Calculated properties

Calculations on 2H-SiC (P63mc) (started as wurtzite) with r2SCAN meta-GGA (remark: doubtful: it includes the strain energy of another functional's geometry) yield an E − E(P63mc, form 1) of 3.96 meV per atom.